Q: What does phonons alone in r2SCAN, at 300 K give for rhombohedral Na-Li-Zn compound Na2Li2Zn15 (space group No. 166)?
A: The electronic mean free path ℓ at T = 300 K calculated with r²SCAN is 9.5 nm.

Q: What does DFT (r2SCAN) give for a (101)-oriented monoclinic Cu2CdGeTe2S2 surface (space group No. 5)?
A: The surface energy is 0.40 J m-2.

Q: What does DFT (r2SCAN) give for tetragonal LiZr4C4O (space group No. 139)?
A: The mass per unit volume is 5.79 g/cm3, the energy of cohesion is 6.91 eV/atom and the total DOS at the Fermi energy is 0.364 per eV per atom.

Task: estimate the HSE06, of the electrons alone, at long wavelengths result for trigonal KCu2ScB2S6 (space group No. 147).
Answer: refractive index anisotropy (Δn) 0.614 and n 2.143

Q: What does DFT (r2SCAN) give for monoclinic ScSbO4 (space group No. 13)?
A: The calculated E_g^dir is 3.71 eV.

Q: What does DFT (r2SCAN) give for orthorhombic Cs3Ti2S2Br7 (space group No. 63)?
A: The net spin moment is 0.00 μB/atom.

Q: What does r2SCAN+rVV10 give for the (110) surface of ZrSn2Se4 (space group Pbam)?
A: The ionization energy is 4.78 eV.

Q: What does r2SCAN+rVV10 give for rhombohedral LiSc2HfO2N2 (space group No. 166)?
A: The calculated band gap is 0.00 eV.